Computed values

With HSEsol, we obtain for CuZnHgBS4 in I-4 (remark: doubtful: the cell and its end members may not have kept one structure) an energy of mixing from CuHg2BS4 and CuZn2BS4 in the I-4 structure of -14.16 meV/atom.